CoPtNi3 (R3m), (11-20) surface, 5.1 Å film; HSEsol; mean density of states in a window of roughly ±0.2 eV centred on E_F: 0.248 states/eV per atom; DOS spin polarization near E_F: 9.73 %; largest on-site spin moment: 2.274 μ_B
SrLa2Sn2 intermetallic (P4/mbm), (100) facet, 9.0 Å film; AM05; mean density of states in a window of roughly ±0.2 eV centred on E_F: 1.001 states/eV per atom
Co4ZnGa3 intermetallic (R-3m); PET-OMat-S (machine-learned potential); lowest zone-centre optic mode frequency (negative when imaginary): 123.9 cm^-1
Sc5Co2As (scandium cobalt arsenide) (Fmmm), neutral Co vacancy (V_Co), 32-atom cell; PBEsol; mean density of states in a window of roughly ±0.4 eV centred on E_F: 0.977 states/eV per atom
B2 LaAg, (110) facet, 8.0 Å film; HSE06; mean density of states in a window of roughly ±0.2 eV centred on E_F: 0.768 states/eV per atom
Sr2Bi2O2Te3 (C2/m); MACE-MPA-0+D3(BJ) (machine-learned potential); atomic volume: 28 Å3/atom
ZrTa2NbN4 (P-6m2), (11-20) surface, 4.5 Å film; PBEsol; mean density of states in a window of roughly ±0.2 eV centred on E_F: 0.769 states/eV per atom
Sc2ZrGa9 intermetallic (P4/mmm), neutral Zr on the Sc site (Zr_Sc), 24-atom cell, from the pure elements; r2SCAN; E_form: 0.1 eV
LaYSbTe (R3m), Pb-on-Sb substitution (Pb_Sb), 1 in 7; r2SCAN; mean density of states in a window of roughly ±0.4 eV centred on E_F: 0.410 states/eV per atom
NaYTl2Cl6 (sodium yttrium thallium chloride) (R-3), (11-20) facet, 11.3 Å film; PBEsol; VBM depth below vacuum: 6.8 eV
LaScPt2Zn intermetallic (I-4m2), (100) facet, 8.1 Å film; PBEsol; mean density of states in a window of roughly ±0.2 eV centred on E_F: 0.763 states/eV per atom
AsSeCl (P3m1); r²SCAN+D3(BJ); elastic constant C33: 34.23 GPa; elastic constant C44: 10.96 GPa; VRH Poisson's ratio: 0.252
Sr7Ag3 intermetallic (P63mc), Li-on-Ag substitution (Li_Ag), 8.33% Li; HSE06; mean density of states in a window of roughly ±0.4 eV centred on E_F: 0.736 states/eV per atom
PbSnSTe (P-1), As-on-Te substitution (As_Te) (next to 4 Pb and 2 Sn), 1 in 8; PBEsol; lattice parameter along the a axis: 4.295 Å; unit-cell parameter b: 7.352 Å; unit-cell edge length c: 7.454 Å; mean distance between the dopant and its 6 nearest neighbours: 2.952 Å; volumetric strain based on volume per atom: -1.801 %
ZrTi4NbN6 (zirconium titanium niobium nitride) (P3m1), neutral Zr on the Nb site (Zr_Nb), 48-atom cell; r2SCAN (remark: doubtful: the cells may differ in a second way, such as a distortion that only some of them made, so their differences needn't come from the stated change); max. displacement of host atoms: 0.119 Å
TiVS3 (P21/m), (100) surface, 11.4 Å film; BEEF-vdW; mean density of states in a window of roughly ±0.2 eV centred on E_F: 0.553 states/eV per atom; DOS spin polarization near E_F: 11.86 %; largest on-site spin moment: 1.343 μ_B
Li2CaAg2As2 (lithium calcium silver arsenide) (R-3m), (10-11) facet, 11.2 Å film; LDA (remark: doubtful: it includes the strain energy of another functional's geometry); surface energy per unit area: 1.1 J/m²
Fe4Pt5 intermetallic (I4/mmm), (110) facet, 22.7 Å film; PET-OMat-S (machine-learned potential); surface energy per unit area: 2.3 J/m²
SnTe2 (tin telluride) (P-3m1), neutral Sn on the Te site (Sn_Te), 27-atom cell; MS2; mean density of states in a window of roughly ±0.4 eV centred on E_F: 0.556 states/eV per atom
4H-SnS2 (P63mc), Er substituting for Sn, 1 in 8; rVV10; substitution energy: -2.6 eV
PtNiCu6 intermetallic (C2/m), (010) facet, 9.1 Å film; WC (remark: doubtful: it includes the strain energy of another functional's geometry); surface energy per unit area: 2.2 J/m²
Ru3PtPd2Si3 (ruthenium platinum palladium silicide) (Pm); PBEsol; mean density of states in a window of roughly ±0.4 eV centred on E_F: 0.703 states/eV per atom
Cs2IrFCl5 (I4mm), (100) surface, 10.7 Å film; PBEsol; magnetic moment per atom: 0.1 μB/atom
ScPt7 (Fm-3m), neutral O interstitial, 32-atom cell; r2SCAN; max. displacement of host atoms: 0.290 Å
V3Al intermetallic (Pm-3n), Ge-on-Al substitution (Ge_Al), 12.5% Ge; HISS; mean density of states in a window of roughly ±0.4 eV centred on E_F: 0.966 states/eV per atom
GaAlO3 (Cm), Cl substituting for O (site 1 of 9), 1 in 27; PBEsol; substitution energy: 7.6 eV
Sr3GeO5 (I4/mcm), B-on-Ge substitution (B_Ge), 1 in 4; r2SCAN; net spin magnetization integrated over the cell: 1 μ_B; largest on-site spin moment: 0.162 μ_B
Mg2RhAu (P4/mmm), (110) surface, 9.1 Å film; MS-B86bl; electron work function: 4.2 eV
Cs2KLi3Se3O12 (Imm2); HSE06; mean interatomic distance between potassium and its 16 nearest neighbouring atoms: 3.423 Å
MgCd2ZnS4 (magnesium cadmium zinc sulfide) (I-4), neutral Zn on the Cd site (Zn_Cd) (site 2 of 2), 32-atom cell; r2SCAN; mean outward relaxation of the nearest neighbours around the defect: -0.157 Å; max. displacement of host atoms: 0.159 Å
Pd5CuIn2 (Pbam), Ag substituting for Cu, 1 in 4; SG4; mean density of states in a window of roughly ±0.4 eV centred on E_F: 0.451 states/eV per atom
KNaTa2O6 (potassium sodium tantalum oxide) (Amm2), neutral Na vacancy (V_Na), 40-atom cell, from the pure elements; HSE06 (remark: doubtful: it includes the strain energy of another functional's geometry); E_form: 5.1 eV